Calculated properties

compound; symmetry; system; functional; calculated electronic band gap [eV]
Pt6AuCu5; Immm, No. 71; (001) surface plane, 11.6 Å film; r²SCAN; 0.0